DFT results

HSE06 (partly with r²SCAN force constants) + T-matrix and Boltzmann transport run on indium monophosphide, substitutional carbon on the indium site (C_In), charge +1, no free-carrier scattering, 1e20 defects/cm³ (remark: the same calculation in r2SCAN missed its lab check on dopants that give free carriers; the defect's scattering is probably a little low) finished: lattice thermal conductivity (LTC) at T = 200 K = 37.3 W/m-K, lattice thermal conductivity (LTC) at T = 400 K = 21.9 W/m-K, lattice thermal conductivity (LTC) at T = 600 K = 15.7 W/m-K